formula, symmetry, case, theory, result
Ga2Ta3, "P4/mbm, no. 127", spin-restricted, r²SCAN, calculated density 13.80 g/cm³; atomization energy per atom 6.27 eV per atom; electronic DOS g(EF) 0.294 per eV per atom
Ta3C, "R-3m, no. 166", -, RPBE, adsorption energy of atomic hydrogen at the GGA-RPBE level -1.19 eV; adsorption energy of atomic nitrogen at the GGA-RPBE level -3.47 eV; ΔE_H* − ΔE_N* (RPBE) 2.28 eV
AuP, "Imma, no. 74", -, HSE, volume 24.8 Å^3/atom
HfBaN2, "P4/nmm, no. 129", -, r²SCAN, calculated density 7.97 g/cm³; E_hull (compound itself excluded from the hull) -115 meV per atom; atomization energy per atom 6.07 eV per atom